Calculated properties

When Al-site Sb in α-Al₂O₃ (charge +1, spin 1/2, about C3 symmetry, nucleus: Al with 6 O at 1.83 to 2.03 Å, 2.86 Å from the atom with the most spin) is calculated with DD-PBE0 on HSE06 geometries (remark: this charge is never the stable one), the quadrupole coupling eQVzz/h of ²⁷Al is 4.86 MHz and the net spin on the atom (in its Voronoi cell) is -0.001 electrons.

We ran DD-PBE0 on HSE06 geometries on a H interstitial defect neighboring the N self-interstitial in wurtzite AlN (#186) (charge -1, spin 1/2, about Cs symmetry, nucleus: Al with 4 N at 1.76 to 1.92 Å, 1.76 Å from the atom with the most spin) (remark: this charge is never the stable one; the sign means little, as η is near 1) and found that its quadrupole coupling eQVzz/h of ²⁷Al is 9.57 MHz.